Ni3GaP3 [Imm2]
functional: r2SCAN+rVV10
D_calc: 5.29 g/cc
formation energy ΔE_cp relative to the most competing phases: 194 meV/atom
cohesive energy: 4.38 eV/atom
DOS at E_F: 0.58 per eV per atom